Computed values

As2 Cl2 Fe1 Nb1 (space group P-6m2), +2% biaxial strain in the (0001) plane, other dimensions held | PBE | density of states within about 0.2 eV of the Fermi level 0.587 states/eV per atom | spin polarisation near the Fermi level 24.86 % | largest spin moment on one atom 0.443 μB
C2 Ta1 V1 (space group P4/mmm), on the lattice of TaNbC2 | r2SCAN | density of states within about 0.2 eV of the Fermi level 0.566 states/eV per atom | mean Fermi velocity 4.788 10⁵ m/s | shear modulus (Hill average) 171.3 GPa | Young's modulus (Hill average) 406.2 GPa | elastic constant C11 452.2 GPa | elastic constant C12 95.11 GPa
Fe2 La1 O6 Sb1 (space group R32) | PBEsol | density of states within about 0.2 eV of the Fermi level 0.562 states/eV per atom | spin polarisation near the Fermi level -64.18 % | largest spin moment on one atom 2.622 μB
C2 Hf1 W1 (space group R-3m) | SCAN | density of states within about 0.2 eV of the Fermi level 0.261 states/eV per atom | mean Fermi velocity 6.446 10⁵ m/s
Ag1 Au1 In1 Pd1 (space group F-43m), +1.5% biaxial strain in the (111) plane | r2SCAN | density of states within about 0.2 eV of the Fermi level 0.300 states/eV per atom | mean Fermi velocity 12.33 10⁵ m/s
alpha-magnesium, started as hcp | PBEsol | density of states within about 0.2 eV of the Fermi level 0.427 states/eV per atom | shear modulus (Hill average) 20.30 GPa | Young's modulus (Hill average) 51.68 GPa | elastic constant C11 65.49 GPa | elastic constant C12 26.44 GPa | elastic constant C13 21.76 GPa; vs experiment: shear modulus 16.5 GPa (hcp), Young's modulus 44 GPa (hcp), C11 59.3 GPa (hexagonal, single crystal, 298 K), C12 24.9 GPa (single crystal), C13 21.7 GPa (hexagonal, single crystal, 293 K, ultrasonic)
rock-salt germanium carbide | LAK | density of states within about 0.2 eV of the Fermi level 0.355 states/eV per atom | mean Fermi velocity 6.998 10⁵ m/s
ordered AgI0.5Br0.5 (space group P4/mmm) | PBE+D3 (remark: doubtful) | density of states within about 0.2 eV of the Fermi level 0.051 states/eV per atom
GeCSi6 (space group Cm), -2.4% biaxial strain in the (100) plane | PBEsol | density of states within about 0.2 eV of the Fermi level 0.130 states/eV per atom | energy relative to the unstrained cell 14.05 meV/atom | mean in-plane stress, positive in tension -5.177 GPa
rutile chromium dioxide | PBEsol | density of states within about 0.2 eV of the Fermi level 0.258 states/eV per atom | spin polarisation near the Fermi level 100 % | largest spin moment on one atom 1.717 μB
B4 Fe3 Ni1 (space group Cm), +1% uniaxial strain along [100] | PBEsol | density of states within about 0.2 eV of the Fermi level 0.661 states/eV per atom | spin polarisation near the Fermi level -33.23 % | largest spin moment on one atom 1.067 μB
Mg6GaSb (space group Pmm2) | PBEsol | density of states within about 0.2 eV of the Fermi level 0.415 states/eV per atom